trigonal titanium oxide Ti$_6$O [P-31m], no spin | DFT (r2SCAN) | density: 4.72 g/cm³ | cohesive energy: 5.30 eV/atom | states at Fermi level: 0.624 per eV per atom
rhombohedral manganese palladium oxide Mn$_3$PdO$_8$ [R-3m] | r2SCAN+U+rVV10 | density: 5.15 g/cm³ | energy above competing phases: 81 meV/atom